Zr3YN4 (space group Pm-3m) by linear response in PBEsol => electron-phonon coupling constant λ 0.59
FeWSi (space group F-43m) by DFT (r2SCAN) => formation energy per atom -0.16 eV/atom